{"formula": "orthorhombic Al2IrRu2Ti", "sg": "Cmmm", "xc": "HSE06 hybrid DFT", "elastic-constant Debye temperature TD [K]": 509.2}
{"formula": "orthorhombic ZrSc2N3", "sg": "Immm", "xc": "HSE06 hybrid DFT", "elastic-constant Debye temperature TD [K]": 844.4}
{"formula": "rhombohedral HfBiFeCaO6", "sg": "R3", "xc": "MACE-MPA-0 (machine-learned potential)", "remark": "not the ground state", "elastic-constant Debye temperature TD [K]": 360.0}
{"formula": "orthorhombic LiPd5", "sg": "Cmmm", "xc": "DFT (PBEsol)", "elastic-constant Debye temperature TD [K]": 326.4}
{"formula": "tetragonal AlRuY2", "sg": "P4/mmm", "xc": "DFT (PBEsol)", "elastic-constant Debye temperature TD [K]": 319.4}
{"formula": "orthorhombic Zn3CaSeTeS2", "sg": "Pmm2", "xc": "DFT (PBEsol)", "elastic-constant Debye temperature TD [K]": 216.0}
{"formula": "LiZr3", "sg": "Cmcm", "xc": "DFT (PBEsol)", "elastic-constant Debye temperature TD [K]": 247.1}
{"formula": "AlB2-type ScB2", "sg": "P6/mmm", "xc": "DFT (PBEsol)", "elastic-constant Debye temperature TD [K]": 1120, "experimental value": "Debye temperature = 550 K (calorimetric, low temperature, acoustic modes only convention, low-temperature heat capacity)"}
{"formula": "rhombohedral Gd6TeO12", "sg": "R-3", "xc": "HSEsol", "elastic-constant Debye temperature TD [K]": 421.1}
{"formula": "orthorhombic TaSr2NO3", "sg": "Cmcm", "xc": "DFT (PBEsol)", "elastic-constant Debye temperature TD [K]": 450.0}
{"formula": "VMo2NbC4", "sg": "Cmmm", "xc": "DFT (PBEsol)", "elastic-constant Debye temperature TD [K]": 775.8}
{"formula": "hexagonal AcCsO2", "sg": "P63/mmc", "xc": "DFT-LDA", "elastic-constant Debye temperature TD [K]": 225.4}
{"formula": "orthorhombic Al3NPAs", "sg": "Imm2", "xc": "PET-OMAD-S (machine-learned potential)", "elastic-constant Debye temperature TD [K]": 489.9}
{"formula": "orthorhombic Ru4WTa", "sg": "Cmmm", "xc": "DFT (PBEsol)", "elastic-constant Debye temperature TD [K]": 299.3}
{"formula": "tetragonal Mg2Rb2AsSb", "sg": "P4mm", "xc": "DFT (PBEsol)", "elastic-constant Debye temperature TD [K]": 214.9}
{"formula": "Sc5GaN6", "sg": "Pmmm", "xc": "DFT (PBEsol)", "elastic-constant Debye temperature TD [K]": 823.2}
{"formula": "orthorhombic Au5Ta", "sg": "Cmmm", "xc": "HSE06 hybrid DFT", "elastic-constant Debye temperature TD [K]": 170.0}
{"formula": "Mg5CdZn4Sn2", "sg": "I4/mmm", "xc": "PET-OMAD-S (machine-learned potential)", "elastic-constant Debye temperature TD [K]": 213.6}
{"formula": "rhombohedral AlIn4PSb4", "sg": "R3m", "xc": "r2SCAN meta-GGA", "elastic-constant Debye temperature TD [K]": 223.6}
{"formula": "tetragonal AgBaN2", "sg": "P4/mmm", "xc": "WC", "elastic-constant Debye temperature TD [K]": 262.5}
{"formula": "cubic MgZnCaBa", "sg": "F-43m", "xc": "DFT (PBEsol)", "elastic-constant Debye temperature TD [K]": 197.0}
{"formula": "orthorhombic GaSrSi", "sg": "Pmmm", "xc": "HSE06 hybrid DFT", "elastic-constant Debye temperature TD [K]": 370.8}
{"formula": "NbCu", "sg": "P4/mmm", "xc": "DFT-LDA", "elastic-constant Debye temperature TD [K]": 356.6}
{"formula": "orthorhombic I4BrF3", "sg": "Imm2", "xc": "PBEsol+D3", "elastic-constant Debye temperature TD [K]": 132.0}
{"formula": "CsSiH3", "sg": "P21/m", "xc": "DFT-LDA", "elastic-constant Debye temperature TD [K]": 180.8}
{"formula": "orthorhombic Zn5Ti", "sg": "Cmmm", "xc": "HSE06 hybrid DFT", "elastic-constant Debye temperature TD [K]": 363.9}
{"formula": "tetragonal PdSrCl4", "sg": "I4/mcm", "xc": "DFT (PBEsol)", "elastic-constant Debye temperature TD [K]": 221.1}
{"formula": "orthorhombic Pd2Nb3Hf3", "sg": "Immm", "xc": "SevenNet-l3i5 (machine-learned potential)", "elastic-constant Debye temperature TD [K]": 177.1}
{"formula": "rhombohedral BiLiTe2", "sg": "R-3m", "xc": "DFT (PBEsol)", "elastic-constant Debye temperature TD [K]": 187.5}
{"formula": "trigonal Ag2SrS2", "sg": "P-3m1", "xc": "r2SCAN meta-GGA", "elastic-constant Debye temperature TD [K]": 256.1}
{"formula": "monoclinic PdPtSr4", "sg": "C2/m", "xc": "DFT (PBEsol)", "elastic-constant Debye temperature TD [K]": 123.9}
{"formula": "CsKCaH4", "sg": "I4mm", "xc": "r2SCAN meta-GGA", "elastic-constant Debye temperature TD [K]": 259.4}